{"formula": "orthorhombic Hf₃AlC", "sg": "Cmcm, #63", "case": "(150) surface plane", "xc": "DFT (r2SCAN)", "surface energy σ [J m-2]": 2.18}
{"formula": "orthorhombic Sc₃Ir", "sg": "Pnma, #62", "case": "(100) surface plane", "xc": "DFT (r2SCAN)", "surface energy σ [J m-2]": 1.30}
{"formula": "tetragonal ordered Cd₀.₂Zn₀.₈O", "sg": "I4̄m2, #119", "case": "(101) surface plane", "xc": "DFT (r2SCAN)", "remark": "may be polar", "surface energy σ [J m-2]": 1.20}
{"formula": "tetragonal ordered GaSb₀.₇₅As₀.₂₅", "sg": "I4̄2m, #121", "case": "(102) surface plane", "xc": "r²SCAN+rVV10", "surface energy σ [J m-2]": 0.71}